Calculated properties

TlCrO3 [Pnma], (100) surface, ending in 2 O over TlO / r2SCAN+U / specific surface energy 1.41 J m-2
HfVGe [I4/mmm], (103) surface, ending in half a plane of V over Ge / r2SCAN meta-GGA / specific surface energy 2.46 J m-2
cadmium sulfide (CdS) [P6<sub>3</sub>mc, #186], (11-20)-oriented surface, terminated by CdS over CdS / r2SCAN+rVV10 / specific surface energy 0.56 J m-2
(001) stannite-type Cu<sub>2</sub>HgSiTe<sub>4</sub> surface, terminated by a half-occupied layer of Cu over 2 Te / r2SCAN+rVV10 / specific surface energy 0.45 J m-2